{"formula": "orthorhombic Ti2GeSi3", "sg": "C2221, orthorhombic", "case": "dilute Os dopant", "xc": "r2SCAN", "Ge-site substitutional solution enthalpy of Os [eV]": 1.13, "solution energy of Os on the Ge site at saturation [eV]": 2.47, "volume change per Os atom substituting for Ge [Å^3]": 1.1}